DFT results

Compound & Space group & Theory & Result \\
\hline
orthorhombic F1 Nb1 O3 Ra1 & Cmc2$_{1}$, #36 & at 0 K, r2SCAN & largest clamped Pockels coefficient r 5.06 pm/V; clamped n³r in the best direction 36.9 pm/V; largest clamped n³r over the permittivity along the field 1.83 pm/V \\
Hg2SiTe4 & I-4 & at 0 K, r2SCAN+rVV10 & largest clamped Pockels coefficient r 10.38 pm/V; largest clamped n³r 412.2 pm/V; clamped n³r over the permittivity along the field in the best direction 22.89 pm/V \\
tetragonal K2 Mg1 Se4 Sn1 & I$\bar{4}$2m, #121 & at 0 K, r2SCAN+rVV10 & largest clamped Pockels coefficient r 4.26 pm/V; largest clamped n³r 46.7 pm/V; clamped n³r over the permittivity along the field in the best direction 5.96 pm/V \\
rhombohedral Ga1 O3 Sc1 & R3c, #161 & at 0 K, r2SCAN & largest clamped Pockels coefficient r 2.40 pm/V; clamped n³r in the best direction 20.2 pm/V; largest clamped n³r over the permittivity along the field 1.04 pm/V \\
monoclinic Br7 Cs1 Ga1 Sb1 & P2$_{1}$/m, #11 & at 0 K, the Pockels tensor & largest clamped Pockels coefficient r 0.00 pm/V; clamped n³r over the permittivity along the field in the best direction 0.00 pm/V; largest clamped n³r 0.00 pm/V \\
triclinic Be1 In2 Mg1 Te5 & P1, #1 & at 0 K, r2SCAN & largest clamped Pockels coefficient r 7.42 pm/V; clamped n³r in the best direction 155.3 pm/V; largest clamped n³r over the permittivity along the field 14.53 pm/V \\
tetragonal Cs1 H1 Nb2 O5 & I4$_{1}$md, #109 & at 0 K, r2SCAN & largest clamped Pockels coefficient r 36.08 pm/V; clamped n³r in the best direction 343.6 pm/V; largest clamped n³r over the permittivity along the field 13.36 pm/V \\
orthorhombic Pb1 S3 Zn2 & Pmn2$_{1}$, #31 & at 0 K, r2SCAN+rVV10 & largest clamped Pockels coefficient r 4.37 pm/V; clamped n³r in the best direction 74.4 pm/V; largest clamped n³r over the permittivity along the field 5.80 pm/V \\
BaCl2·2H2O & P21/c & at 0 K, the Pockels tensor & largest clamped Pockels coefficient r 0.00 pm/V; largest clamped n³r over the permittivity along the field 0.00 pm/V; clamped n³r in the best direction 0.0 pm/V \\
trigonal Ba3 Lu2 Mo1 O9 & P$\bar{3}$m1, #164 & at 0 K, the Pockels tensor & largest clamped Pockels coefficient r 0.00 pm/V; clamped n³r over the permittivity along the field in the best direction 0.00 pm/V; largest clamped n³r 0.00 pm/V \\
half-Heusler LiMgP & F$\bar{4}$3m, #216 & at 0 K, r2SCAN & largest clamped Pockels coefficient r 1.43 pm/V; largest clamped n³r 22.0 pm/V; clamped n³r over the permittivity along the field in the best direction 2.05 pm/V \\
triclinic Ag1 Au3 O6 & P1, #1 & at 0 K, r2SCAN+rVV10 & largest clamped Pockels coefficient r 4.67 pm/V; largest clamped n³r 128.7 pm/V; clamped n³r over the permittivity along the field in the best direction 12.58 pm/V \\
trigonal lithium barium phosphate & P31c, #159 & at 0 K, r2SCAN & largest clamped Pockels coefficient r 2.27 pm/V; clamped n³r in the best direction 10.3 pm/V; largest clamped n³r over the permittivity along the field 1.19 pm/V \\
hexagonal C1 F1 Hg1 K1 O3 & P$\bar{6}$, #174 & at 0 K, r2SCAN & largest clamped Pockels coefficient r 9.02 pm/V; clamped n³r in the best direction 48.5 pm/V; largest clamped n³r over the permittivity along the field 3.06 pm/V \\
monoclinic As1 H2 Rb1 & Pc, #7 & at 0 K, PBEsol & largest clamped Pockels coefficient r 12.12 pm/V; largest clamped n³r 122.9 pm/V; largest clamped n³r over the permittivity along the field 9.54 pm/V \\
monoclinic Ba1 C4 Sr1 & C2, #5 & at 0 K, r2SCAN & largest clamped Pockels coefficient r 0.84 pm/V; clamped n³r in the best direction 5.6 pm/V; largest clamped n³r over the permittivity along the field 0.60 pm/V \\